Calculated properties

* skutterudite Sn3Ir2Te3 [R-3, rhombohedral]: Meep, on r2SCAN with the gap of HSE06 wire-grid extinction ratio at 365 nm 52.1 dB, wire-grid transmittance at 365 nm 58 %
* Al4Si3O12 [I4122]: Boltzmann equation in r2SCAN share of the lattice thermal conductivity that is tunnelling between modes at 300 K by the Boltzmann equation in r2SCAN 11.15 %, ratio of the best direction's lattice thermal conductivity to the worst's at 300 K by the Boltzmann equation in r2SCAN 1.28, lattice thermal conductivity in r2SCAN at 300 K in the worst direction 8.90 W/(m K), mean width of the phonons, as a share of their frequency, at 300 K by the Boltzmann equation in r2SCAN 1.21 %, mean lattice thermal conductivity at 300 K by the Boltzmann equation in r2SCAN 10.52 W/(m K)
* trigonal BaMg2P2 [P-3m1, trigonal], temperature: 300, grain: 50: Boltzmann equation in PET-MAD, on a structure that the potential relaxed and DFT didn't share of the lattice thermal conductivity that is tunnelling between modes at 300 K by the Boltzmann equation in a learned potential 1.34 %, share of the heat-carrying phonons' scattering that is by four-phonon collisions at 300 K by the Boltzmann equation in a learned potential 4.5 %, free path beyond which half of the heat is carried at 300 K by the Boltzmann equation in a learned potential 53.2 nm, lattice thermal conductivity along a at 300 K by the Boltzmann equation in a learned potential 6.73 W/(m K), lattice thermal conductivity along b at 300 K by the Boltzmann equation in a learned potential 6.73 W/(m K), lattice thermal conductivity along c at 300 K by the Boltzmann equation in a learned potential 5.27 W/(m K)
* (012)-oriented monoclinic ordered Mg0.5Zn0.5Br2 surface [P21/c, monoclinic]: r2SCAN surface energy 0.11 J/m²
* pyrostilpnite (silver orthothioantimonite): DD-RSH-CAM with spin-orbit coupling calculated excess of the least direct gap over the band gap by DD-RSH-CAM 0.03 eV
* NdAg2Zn2(AsO4)3 [I41/acd]: r2SCAN shear modulus 42.4 GPa, Young's modulus 114 GPa
* orthorhombic Sr2LaO3 [Immm, orthorhombic]: r2SCAN width of the clear window above the lowest plasmon 2.94 eV, width of the hyperbolic range of photon energy 0.00 eV, chroma C* 41, lightness L* 40, redness a* 30, yellowness b* 28
* tetragonal Al2CTe [I-42d, tetragonal], temperature: 300: r2SCAN lattice thermal conductivity in its best direction at 300 K by the Boltzmann equation in r2SCAN 22.69 W/(m K), mean lattice thermal conductivity with one isotope of each element at 300 K by the Boltzmann equation in r2SCAN 21.86 W/(m K), share of the heat-carrying phonons' scattering that is by four-phonon collisions at 300 K by the Boltzmann equation in r2SCAN 3.3 %, free path beyond which half of the heat is carried at 300 K by the Boltzmann equation in r2SCAN 188.0 nm, lattice thermal conductivity along a at 300 K by the Boltzmann equation in r2SCAN 19.52 W/(m K), lattice thermal conductivity along b at 300 K by the Boltzmann equation in r2SCAN 19.52 W/(m K)
* orthorhombic Nd2Zn6SnGe2 [Amm2, orthorhombic]: r2SCAN formation energy -0.44 eV per atom
* cubic IrSbTe [P213, cubic]: r2SCAN+D4 formation energy -0.49 eV per atom
* orthorhombic VRuRh6Ir [Cmmm, orthorhombic]: r2SCAN volume 13.6 Å³ per atom
* (20-25)-oriented rhombohedral AlSi7C7N surface [R3m, rhombohedral]: r2SCAN (remark: may be polar) surface energy 3.32 J/m²
* monoclinic Mn5Ti4O18 [C2/m, monoclinic]: r2SCAN+U (remark: the magnetic order is undecided) net magnetic moment 0.33 μB per atom
* orthorhombic Ti2Rh5Ga [Pbam, orthorhombic]: r2SCAN calculated band gap 0.00 eV
* monoclinic Ag2Cu4Ta2TeSe7 [Cm, monoclinic]: r2SCAN+rVV10 calculated band gap 1.56 eV
* (01-12)-oriented O1-lithium titanium disulfide surface: r2SCAN work function 4.05 eV
* (110)-oriented orthorhombic Ti3Sn surface [Cmcm, orthorhombic]: r2SCAN work function 4.08 eV
* rhombohedral Bi4CuRh4SnIr3Te3Se8 [R3, rhombohedral], temperature: 300: r2SCAN+rVV10 lattice thermal conductivity along c at 300 K by the Boltzmann equation in r2SCAN 2.83 W/(m K)
* (20-23)-oriented hexagonal ordered Ta0.5Nb0.5N surface [P-6m2, hexagonal]: r2SCAN surface energy 2.89 J/m²
* (111)-oriented cubic Bi3Ti3O11 surface [Pn-3, cubic]: r2SCAN work function 5.88 eV
* orthorhombic Sc3As2S [Immm, orthorhombic]: r2SCAN resistivity at 300 K of a square wire 8 nm wide in r2SCAN 29.5 μΩ cm
* (100)-oriented tetragonal LiCuFeSnS4 surface [I-4, tetragonal]: r2SCAN surface energy 0.71 J/m²
* (001)-oriented tetragonal HfTa2O6 surface [P42/mnm, tetragonal]: r2SCAN surface energy 1.20 J/m²
* trigonal Ga2SnS3 [P3m1, trigonal]: r2SCAN+rVV10 volume 24.1 Å³ per atom
* tetragonal AlC2P [I-42d, tetragonal], temperature: 300, grain: 20, mass of: Al, mass: 10.8: Boltzmann equation in r2SCAN, with Al's mass set to 10.8 share of the lattice thermal conductivity that is tunnelling between modes at 300 K by the Boltzmann equation in r2SCAN, with one element's mass changed 0.21 %, share of the heat-carrying phonons' scattering that is by four-phonon collisions at 300 K by the Boltzmann equation in r2SCAN, with one element's mass changed 1.4 %, free path beyond which half of the heat is carried at 300 K by the Boltzmann equation in r2SCAN, with one element's mass changed 318.4 nm, lattice thermal conductivity along a at 300 K by the Boltzmann equation in r2SCAN, with one element's mass changed 279.77 W/(m K), lattice thermal conductivity along b at 300 K by the Boltzmann equation in r2SCAN, with one element's mass changed 279.77 W/(m K), lattice thermal conductivity along c at 300 K by the Boltzmann equation in r2SCAN, with one element's mass changed 306.81 W/(m K)
* tetragonal ZnGa2GeAs4 [I-42m, tetragonal], temperature: 300: r2SCAN+rVV10 lattice thermal conductivity in its best direction at 300 K by the Boltzmann equation in r2SCAN 27.13 W/(m K), mean lattice thermal conductivity with one isotope of each element at 300 K by the Boltzmann equation in r2SCAN 27.81 W/(m K), share of the heat-carrying phonons' scattering that is by four-phonon collisions at 300 K by the Boltzmann equation in r2SCAN 9.4 %, free path beyond which half of the heat is carried at 300 K by the Boltzmann equation in r2SCAN 240.1 nm, lattice thermal conductivity along a at 300 K by the Boltzmann equation in r2SCAN 27.04 W/(m K), lattice thermal conductivity along b at 300 K by the Boltzmann equation in r2SCAN 27.04 W/(m K)
* tetragonal ordered Ga0.75Al0.25Sb [I-42m, tetragonal]: r2SCAN+rVV10 calculated Kane energy of the transition across the least direct gap 14.02 eV
* (100)-oriented tetragonal Zn2SiSe4 surface [I-42m, tetragonal]: r2SCAN+rVV10 surface energy 0.52 J/m²
* rhombohedral Ta2In2CS2 [R-3m, rhombohedral]: r2SCAN root-mean-square Fermi velocity 8.45 10⁵ m/s, plasma frequency along a 6.74 eV, plasma frequency along b 6.74 eV, plasma frequency along c 2.89 eV
* wurtzite GaN [P63mc]: strained cells' levels (r2SCAN, without spin-orbit coupling) holes' deformation potential 2.2 eV
* (311)-oriented monoclinic Ca3Ti4N7 surface [C2/m, monoclinic]: r2SCAN surface energy 1.01 J/m²
* monoclinic La2Lu(BO3)3 [P21/c, monoclinic]: r2SCAN density 5.87 g/cm³, energy above competing phases 28 meV/atom, cohesive energy 7.07 eV/atom